Simulation summary

* low quartz (SiO2), Ge replacing Si paired with Hf replacing Si, charge -1, spin 1/2, about C1 symmetry, nucleus: O with 1 Si at 1.61 Å, 1 Ge at 1.96 Å and 1 Hf at 2.55 Å, 1.96 Å from the atom with the most spin: DD-PBE0 on HSE06 geometries (remark: a lower, rearranged state exists) isotropic ¹⁷O hyperfine coupling a -139 MHz, axial ¹⁷O hyperfine coupling b (A∥ = a + 2b) -24.0 MHz, quadrupole coupling eQVzz/h of ¹⁷O 4.00 MHz, net spin on the atom (in its Voronoi cell) 0.152 electrons
* amorphous gallium zinc oxide (5:1 Ga:Zn) with one O replaced by Cl, per-site values, averaged: hybrid DFT (HSE06) (remark: a learned potential made the glass; not checked against measurements; a lower hop is often missed; one hop doesn't show how mobile it is) lowest single-hop barrier (charge +1, Cl moves to another place) 1.64 eV
* the aqueous cleavage of the Si-Si bond of SiH2(SiH3)-SiH3 (a cluster model of silicon) by HF, 2 further explicit waters, etchant at 1 mol/L, associative path: LC-ωPBE-D3(BJ)/SMD//B3LYP-D4 (remark: this method missed its lab check) Gibbs energy of the reactant complex relative to the separated reactants (25 °C) 27.0 kJ/mol, Gibbs energy of the first transition state relative to the separated reactants (Si-F forms and 2 H transfers, 25 °C) 123.0 kJ/mol, Gibbs energy of the intermediate relative to the separated reactants (adduct, 25 °C) 119.7 kJ/mol, Gibbs energy of the second transition state relative to the separated reactants (Si-Si breaks and H transfer, 25 °C) 130.9 kJ/mol, Gibbs energy of the product complex relative to the separated reactants (25 °C) -38.4 kJ/mol
* hcp Ru (10-11)[1-210] symmetric tilt grain boundary containing Y, areal solute density 1/0.66 nm⁻²: RPBE (remark: only its sign in r2SCAN was checked against measurements) Rice-Wang change in the work of separation per solute atom (negative if embrittling) (solute left where the cleavage finds it) -2.13 eV
* Mo replacing Al at the Σ3 (112) symmetric tilt boundary about [1-10] in Cu3Au-type Al3Sc, areal solute density 1/1.64 nm⁻²: RPBE (remark: not checked against measurements; the solute relaxes over 1 Å off that site) segregation energy from a substitutional site in bulk Al3Sc (negative if bound) (most stable site) -0.57 eV
* gallium zinc oxide (amorphous, 1 Ga per 1 Zn), O atom (bonded to 2 Ga and 2 Zn; 2.70 Å from the defect) at an O vacancy holding one H (charge -1; as H on metal; the missing O was bonded to 2 Ga and 1 Zn; nearest metals Ga at 1.2 Å, Ga at 1.8 Å, Zn at 2.1 Å, Ga at 3.4 Å and Ga at 3.7 Å): DFT (r2SCAN) (remark: such values missed their lab check; a learned potential made the glass; metals trap two of the electrons) quadrupole coupling C_Q of ¹⁷O 2.92 MHz, field-gradient asymmetry η 0.45
* baddeleyite (ZrO2), Sc replacing Zr paired with Ta replacing Zr, charge-state-specific ground-state geometry: hybrid DFT (HSE06) (remark: the supercell may bias an open shell's anisotropy; not checked against measurements) change in formation energy at a hydrostatic volume change of -1.5% (charge -1, Fermi level at the valence band top) -38 meV, change in formation energy at a hydrostatic volume change of +1.5% (charge -1, Fermi level at the valence band top) 58 meV, change in formation energy at -2% biaxial strain in the (001) plane (charge -1, Fermi level at the valence band top) -13 meV, change in formation energy at +2% biaxial strain in the (001) plane (charge -1, Fermi level at the valence band top) 29 meV, change in formation energy at -1% strain under uniaxial stress along [100] (charge -1, Fermi level at the valence band top) 26 meV, change in formation energy at +1% strain under uniaxial stress along [100] (charge -1, Fermi level at the valence band top) -26 meV
* initially bare TiN(100), after adding 8.4 O per nm², one impact of a neutral 25 eV Ar atom, incident along the normal, on a line that passes 1.91 Å from O 0.2 Å above the top and 0.89 Å from N 2.0 Å below the top, slab at 0 K, depths below the host's highest atom, negative above it: r2SCAN molecular dynamics (remark: one trajectory, not a mean) depth of the projectile (at 39.2 fs) 0.87 Å, depth of the projectile (at 129 fs) 0.25 Å, depth of the projectile (at 208.9 fs) -1.03 Å, depth of the projectile (at 258.9 fs) -2.06 Å, depth of the projectile (at 334.5 fs) -3.73 Å
* (111) facet of BaF2, reaction BaI2* → Ba vacancy + BaI2(g) at a top Ba atom (originally bonded to 7 F), surface area of 1.48 nm² per cell: RPBE//r2SCAN+rVV10 (remark: not checked against measurements; a state may be metastable) desorption energy of the etch product 3.81 eV
* reconstructed bare monoclinic HfO2(001) with O then replaced by S at 11.4 per nm², recoil ejection of HfS from the surface, single trajectory, E_recoil = 19.54 eV, HfS with its bridging ligands kicked collectively along the outward normal, 2 Hf–O + 4 Hf–S + 2 S–Hf bonds to the surface, Hf depth 1.36 Å below the top atom, cell area 1.06 nm², 0 K: r2SCAN molecular dynamics rise of the HfS (at 106.32 fs) 3.57 Å, rise of the HfS (at 127.17 fs) 4.06 Å, rise of the HfS (at 151.03 fs) 4.55 Å, rise of the HfS (at 178.03 fs) 5.02 Å, rise of the HfS (at 211.03 fs) 5.51 Å, rise of the HfS (at 253.03 fs) 6.02 Å
* gallium zinc oxide (amorphous, 1 Ga per 5 Zn), Zn atom (bonded to 4 O; 3.98 Å from the defect) at an O vacancy holding two H (charge 0; as two H on metals; the missing O was bonded to 4 Zn; nearest metals Zn at 2.0 Å, Zn at 2.1 Å, Zn at 2.4 Å, Zn at 2.8 Å and Zn at 2.9 Å): DFT (r2SCAN) (remark: not checked against measurements; a learned potential made the glass; includes a lasting rearrangement of the glass; with the core hole its sign may differ) initial-state Zn 1s binding-energy shift (relative to its element's mean in the defect-free film) -0.42 eV, initial-state Zn 1s binding-energy shift (relative to the same atom without the defect) -0.10 eV
* the reaction AlH3(N(CH3)3)* → AlH2(N(CH3)3)* + H* on Al-terminated Al3Ti(110) precovered with 17.9 Ti per nm², 1.4 nm² cell: optB88-vdW//rev-vdW-DF2 (remark: the same calculation in rev-vdW-DF2 missed its lab check on clean surfaces' barriers; the program warned about an electronic state; an adsorbed state may be short-lived; it may split as it lands; the surface itself rearranges) activation barrier from the adsorbed reactant 0.03 eV
* InGaZnO4 (space group P2/m), Li replacing Zn paired with a F interstitial, cation-ordered structure, total magnetic moment 4 μB for q = +2 and 3 μB for q = +1: HISS (remark: the same atoms are lower as another defect; from an extrapolated curve; such values missed their lab check) relaxation energy (charge +2, from the geometry of charge +1) 1.23 eV, Huang Rhys factor (charge +2, from the geometry of charge +1) 44
* nitrogen vacancy near the interface of (0001)-oriented GaN with HfO2, 1.5-Å depth in GaN relative to interface 1, (0001) (Ga-polar) GaN face adjoining HfO2, bonded to 4 Ga atoms: DFT (r2SCAN) (remark: one site in one model; a metastable level in HSE06; the defect moves or rebonds away from this site; includes a wider rearrangement of the stack; the same calculation in HSE06 missed its lab check) transition level above valence band of GaN (+2/+1) 0.95 eV
* homogeneous gas reaction in which Mo(CH3)3F3 and Al(CH3)3 swap ligands to yield Mo(CH3)4F2 and Al(CH3)2F: transition-state theory with Eckart tunneling on PW6B95-D3(BJ)//ωB97X-D3(BJ) (remark: not checked against measurements; in ωB97M-V at 300 °C it's limited by collisions, so only an upper bound; overstated, as the saddle lies below the reactants) log10 of the rate constant in cm³ molecule⁻¹ s⁻¹ (100 °C, high-pressure limit) -9.5, log10 of the rate constant in cm³ molecule⁻¹ s⁻¹ (200 °C, high-pressure limit) -9.5, log10 of the rate constant in cm³ molecule⁻¹ s⁻¹ (300 °C, high-pressure limit) -9.5, log10 of the rate constant in cm³ molecule⁻¹ s⁻¹ (400 °C, high-pressure limit) -9.7
* non-crystalline In–Ga–Zn oxide with [In]:[Ga]:[Zn] = 1:2:1, Zn atom (bonded to 3 O and 1 H; to 4 O without the defect; 1.78 Å from the defect) at an O vacancy holding one H (charge +1; as H on metal; the missing O was bonded to 1 In, 1 Ga and 1 Zn; nearest metals Zn at 2.0 Å, Ga at 2.0 Å, In at 2.9 Å, Ga at 3.1 Å and Ga at 3.2 Å): LAK on r2SCAN geometries (remark: such values missed their lab check; a learned potential made the glass) quadrupole coupling C_Q of ⁶⁷Zn 16.7 MHz
* AlP (F-43m) at a substitutional Ge doping level of 7.6×10²⁰ cm⁻³ (Al-site dopant fraction x = 3.12%), neutral dopants in a periodic supercell, undoped r2SCAN lattice parameters, without SOC: TASK on r2SCAN geometries (remark: not checked against measurements; dopant states pin the Fermi level, so the carrier count is an estimate) magnetic moment per dopant 0.75 μB, magnetic moment on Ge 0.15 μB, magnetic moment on Ge's neighbors 0.16 μB
* Mo(110) slab with a p(2×1) array of O adatoms in threefold-coordinated hollows (½ monolayer), C atom (in C12H27HfO3; bonded to O and 3 C; one of 3 alike) of reacted Hf(OtBu)4 (split into C12H27HfO3 (on O) and C4H9O (on Mo)), adsorbate coverage of 0.55 per nm²: r2SCAN+rVV10 (remark: other products may be lower) bond length C-O 1.42 Å, shortest bond length C-C 1.52 Å, longest bond length C-C 1.53 Å, height above the adsorbate-free surface's top heavy atom 3.4 Å
* F⁻-induced Si–O bond scission in the SiO2 model cluster Si(OSiH3)F2-OSiH3 in water, no extra explicit H2O, [etchant] = 1 M, associative mechanism: ωB97M-V/SMD//B3LYP-D4 (remark: this method missed its lab check; with so few waters the separated reactants lie too high, so the etchant seems too reactive) electronic energy of the reactant complex relative to the separated reactants -2.4 kJ/mol, electronic energy of the first transition state relative to the separated reactants (Si-F forms) -4.0 kJ/mol, electronic energy of the intermediate relative to the separated reactants (adduct) -130.5 kJ/mol, electronic energy of the product complex relative to the separated reactants 2.3 kJ/mol
* regular Al–O bond near the Al2O3/Si(001) interface, 1.8 Å into the amorphous Al2O3 from interface 1, the upper (001) face of Si against Al2O3, total charge 0, reaction: Al-O + H2 → Al-H + H-O: RPBE (remark: one path at one site in one model; not checked against measurements) energy of the initial state relative to the neutral site alone and H2 in the gas 0.49 eV, energy of the transition state relative to the neutral site alone and H2 in the gas 1.96 eV, energy of the final state relative to the neutral site alone and H2 in the gas 1.46 eV
* clean Ge(111)-2×2 with adatoms, reaction NH3(g) → NH2* + H* (dissociative adsorption; NH2 goes to the Ge adatom and H to the Ge rest atom) at an adatom and the nearest rest atom (bare Ge and bare Ge), 1.66 nm² cell: r2SCAN+rVV10 zero-point correction to the activation barrier (from the adsorbed state) -0.16 eV, zero-point correction to the transition-state energy (relative to the separated reactants) -0.08 eV, zero-point correction to the adsorption energy before reaction 0.09 eV, zero-point correction to the reaction energy (from the separated reactants to the product) -0.04 eV
* reaction Ni(CH3N(CH3)CH2C(CH3)O)* → Ni* + CH3N(CH3)CH2C(CH3)O* on Ni/Si-terminated NiSi(010) (axes b < a < c): harmonic transition-state theory on r2SCAN+rVV10//rev-vdW-DF2 (remark: the same calculation in rev-vdW-DF2 missed its lab check on barriers; the barrier may be too low, as DFT didn't follow the whole path) log10 of the forward rate constant in s⁻¹ (200 °C) 5.1, log10 of the forward rate constant in s⁻¹ (300 °C) 6.4, log10 of the forward rate constant in s⁻¹ (400 °C) 7.4, log10 of the backward rate constant in s⁻¹ (300 °C, per site at unit coverages) 4.3
* thermal atomic layer deposition of PtSi from sequential Pt(CH2CHCH2)2 and SiH2Cl2 pulses on the silicon-terminated PtSi(011) surface (lattice parameters b < a < c), doses: 10 Pa for 2 s then 100 Pa for 10 s, with 5 s purges: a mean-field microkinetic model on rev-vdW-DF2 (worse than guessing on published processes) (remark: this model missed its lab check; growth from the precursor alone may be false; the model has no sink for the precursor's carbon, so any that stays limits growth; saturation is unsure, as dense layers rebuild the surface; no growth of PtSi; that may be false, as this functional puts deposition too far uphill) net Pt growth per cycle (200 °C) 0.0054 atoms/nm², net Si growth per cycle (200 °C) 0.00 atoms/nm²
* hexagonal La2O3 (space group P-3m1), Hf replacing La paired with Zr replacing La, q = 0, 4-fold coordinated O site, host O–La bond lengths 2.37–2.45 Å: DFT (r2SCAN) Bader charge of O (mean over 2 atoms 3.8 Å from the defect's centre) -1.42 e, Bader charge of La (one atom 4.0 Å from the defect's centre) 2.10 e, Bader charge of O (one atom 4.0 Å from the defect's centre) -1.42 e, Bader charge of O (one atom 4.4 Å from the defect's centre) -1.42 e, Bader charge of La (one atom 5.7 Å from the defect's centre) 2.08 e, Bader charge of La (one atom 5.8 Å from the defect's centre) 2.08 e